crystal; case; theory; remark; NQCC C_Q for ¹⁷O [MHz]; EFG asymmetry parameter η
amorphous InGaZnO4 (cooled at 3 K/ps); "O atom (of a hydroxyl; neighbours Zn at 2.02 Å (which has 4 O), In at 2.15 Å (6 O), In at 2.46 Å (6 O); H at 0.969 Å; 0.97 Å from the defect) at interstitial H (charge +1; as a hydroxyl; nearest metals Zn at 2.4 Å, In at 2.6 Å, In at 2.7 Å, In at 2.8 Å and In at 2.8 Å)"; DFT-r2SCAN; "such values missed their lab check; a learned potential made the glass"; -6.12; 0.44